crystal; space group; functional; result
BaCo(SeO3)2; C2/c; r2SCAN+U; "stiffness coefficient c44 31.8 GPa; stiffness coefficient c55 16.3 GPa; stiffness coefficient c66 19.4 GPa; stiffness coefficient c15 -15.3 GPa; stiffness coefficient c25 -12.1 GPa; stiffness coefficient c35 -17.6 GPa"
GdCuW2O8; P-1; r2SCAN; "stiffness coefficient c24 7.0 GPa; stiffness coefficient c25 10.0 GPa; stiffness coefficient c26 -4.0 GPa; stiffness coefficient c34 -6.2 GPa; stiffness coefficient c35 5.0 GPa; stiffness coefficient c36 7.2 GPa"
Y5SiS5; C2/m; r2SCAN; stiffness coefficient c46 -0.3 GPa
ordered W0.75Mo0.25Te2; P-6m2; r2SCAN+rVV10; "stiffness coefficient c11 137 GPa; stiffness coefficient c12 28.3 GPa; stiffness coefficient c13 11.2 GPa; stiffness coefficient c33 44.2 GPa; stiffness coefficient c44 18.8 GPa"
Sc2IrGe; P2_1/m; r2SCAN; "stiffness coefficient c11 196 GPa; stiffness coefficient c12 91.5 GPa; stiffness coefficient c13 81.0 GPa; stiffness coefficient c22 205 GPa; stiffness coefficient c23 109 GPa; stiffness coefficient c33 114 GPa"
Co2NiGa3; P4/mmm; r2SCAN; "stiffness coefficient c11 239 GPa; stiffness coefficient c12 153 GPa; stiffness coefficient c13 146 GPa; stiffness coefficient c33 238 GPa; stiffness coefficient c44 111 GPa; stiffness coefficient c66 112 GPa"
Ta5Mo4Ni; P4/mmm; r2SCAN; "stiffness coefficient c11 388 GPa; stiffness coefficient c12 170 GPa; stiffness coefficient c13 151 GPa; stiffness coefficient c33 380 GPa; stiffness coefficient c44 55.2 GPa; stiffness coefficient c66 66.3 GPa"
CrSn(BO3)2; P-1; r2SCAN+U; "stiffness coefficient c11 365 GPa; stiffness coefficient c12 114 GPa; stiffness coefficient c13 105 GPa; stiffness coefficient c22 260 GPa; stiffness coefficient c23 85.8 GPa; stiffness coefficient c33 182 GPa"